- CaRuAsF (P4/nmm), (100) surface, 12.1 Å film: DFT (r2SCAN) electronic DOS in a window of about ±0.2 eV centered on the Fermi energy 0.288 states/eV per atom
- YSc4AlN6 (Cm), neutral Sc-site vacancy (site 4 of 4), relative to the pure elements, supercell of 24 atoms: DFT (r2SCAN) ΔEf 10.4 eV
- Sc6GeSe2S3 (C2/m), (010) surface, 16.8 Å film: DFT-LDA (remark: doubtful: it includes the strain energy of another functional's geometry) surface energy σ 1.1 J/m2
- MgLaPd2Zn (I-4m2): PET-OMat-S (machine-learned potential) bulk modulus B 74 GPa
- In7P3AsSb3 (Cm), neutral P-on-In antisite (site 6 of 7), 42-atom cell: hybrid DFT (HSE06) calculated ε(lowest unoccupied) − ε(highest occupied) 0.069 eV
- Zr2PtPdAl2 (P-6m2): rev-vdW-DF2 electronic DOS in a window of about ±0.4 eV centered on the Fermi energy 0.610 states/eV per atom
- TaW3S7Se (Cm), neutral S-site vacancy (site 2 of 7), relative to the pure elements, supercell of 24 atoms: rVV10 ΔEf 3.5 eV
- W2CrSe4Te2 (P3m1), neutral Te on the W site (site 2 of 2), relative to the pure elements, supercell of 36 atoms: rVV10 (remark: doubtful: the cell isn't fully relaxed) ΔEf 4.5 eV
- Nb2B3 (Cmcm), (001) slab, 7.8 Å thick layer: DFT (r2SCAN) average nearest-neighbour interatomic distance 2.018 Å, film thickness measured between the outermost atomic centers 6.191 Å, minimum atomic pair distance r_min 1.758 Å
- Mg6Pd2Zn (P-3m1), (11-20) slab, 6.9 Å thick layer: DFT (r2SCAN) electronic DOS in a window of about ±0.2 eV centered on the Fermi energy 0.433 states/eV per atom
- Ti2RhNiSb2 (R3m), neutral Ti vacancy (10-fold site), 24-atom cell: hybrid DFT (HSE06) electronic DOS in a window of about ±0.4 eV centered on the Fermi energy 0.019 states/eV per atom
- ordered ZrSe1.5Te0.5 (Cc): PET-OMAD-S (machine-learned potential) (remark: doubtful: it includes the strain energy of another functional's geometry) formation energy per atom -1.2 eV atom⁻¹